First-principles data

We ran r2SCAN on an O atom (bonded to 2 In and 1 Zn; 3.20 Å from the defect) at interstitial H (charge -1; as a hydroxyl; nearest metals Ga at 2.3 Å, Zn at 2.4 Å, In at 2.6 Å, Zn at 2.9 Å and In at 3.0 Å) in low-density a-InGaZnO$_{4}$ (ρ = 4.75 g/cm³) (remark: such values missed their lab check; a learned potential made the glass; metals trap two of the electrons, and in HSE06 such forms are almost never as stable as charge +1) and found that its ¹⁷O quadrupole coupling C_Q (eQV_zz/h) is 5.36 MHz and its asymmetry parameter of the nuclear quadrupole interaction is 0.51.